Computed values

Crystal  Symmetry  System  measured  Functional  Remark  Result
tetragonal FeScSi  I4/mmm  (100)-oriented surface, 5.8 Å thick film  -  DFT (PBEsol)  -  average nearest-neighbor distance ⟨d$_{NN}$⟩ 2.411 angstrom; film thickness (nucleus to nucleus) 3.899 angstrom; shortest interatomic distance 2.264 angstrom
monoclinic Ge$_2$SnSiC$_6$  Cm  -  -  DFT (LDA)  -  density of states N(E) averaged over approximately E$_F$ ± 0.4 eV 0.197 states/eV per atom
monoclinic Zn$_6$SSe$_2$Te$_3$  Cm  substitutional As impurity at the Se site (site 2 of 2), site fraction 1/4  -  DFT (r2SCAN)  -  calculated maximum bandgap in the neighbourhood of the Fermi energy 1.050 eV; calculated HOMO-LUMO energy gap ΔE$_{HL}$ 0.000 eV
chalcopyrite ZnSiSb$_2$  -  -  -  hybrid DFT (HSE06)  -  calculated bandgap 1.16 eV
behoite (BeH$_2$O$_2$)  -  substitutional P impurity at the O site (site 2 of 2), site fraction 1/16  -  hybrid DFT (HSE06)  -  calculated maximum bandgap in the neighbourhood of the Fermi energy 2.353 eV; calculated HOMO-LUMO energy gap ΔE$_{HL}$ 2.353 eV; M$_{tot}$ per cell 1 μB
low cristobalite (SiO$_2$)  -  substitutional vanadium impurity at the Si site, site fraction 1/8  undoped SiO2 (phase not stated): band gap = 9.0 eV (indirect)  DFT (PBEsol)  doubtful  calculated maximum bandgap in the neighbourhood of the Fermi energy 3.202 eV
monoclinic MnTe$_2$S$_6$  C2/m  atomically thin sheet, 1L  -  hybrid DFT (HSE06)  -  largest atomic spin magnetic moment 3.399 μB
CuAu-type PtNi  -  -  -  DFT (PBEsol)  -  lattice parameter along the a axis 2.682 angstrom; unit-cell edge length c 3.567 angstrom
monoclinic CrP$_4$  C2/c  -  -  hybrid DFT (HSE06)  doubtful  calculated lowest direct band-gap energy E$_{dir}$ 0.585 eV
cubic AlAg  Fd$\bar{3}$m  (001)-oriented surface, 6.0 Å thick film  -  DFT (LDA)  doubtful  density of states N(E) averaged over approximately E$_F$ ± 0.2 eV 0.333 states/eV per atom
Tl2Cr2PbO8  R-3m  Ge substituting for Cr, 1 in 4  -  hybrid DFT (HSE06)  -  calculated maximum bandgap in the neighbourhood of the Fermi energy 2.255 eV; calculated HOMO-LUMO energy gap ΔE$_{HL}$ 2.255 eV
orthorhombic ScSe$_5$  Cmcm  atomically thin sheet, 1L  -  r2SCAN+D3(BJ)  doubtful  vacuum work function 5.73 eV
monoclinic Cu$_9$ScCa$_2$  C2/m  (100)-oriented surface, 4.1 Å thick film  -  vdW-DF2  doubtful  density of states N(E) averaged over approximately E$_F$ ± 0.2 eV 0.649 states/eV per atom
stannite CdCu$_2$GeSe$_4$  -  substitutional P impurity at the Se site, site fraction 1/16  -  DFT (r2SCAN)  -  substitution energy 0.90 eV
UO$_2$F$_2$  -  atomically thin sheet  -  SOGGA  -  calculated bandgap 2.30 eV
cubic IrYb  Pm$\bar{3}$m  -  -  hybrid DFT (HSE06)  -  mean magnitude of the group velocity on the Fermi surface 3.066 10⁵ m/s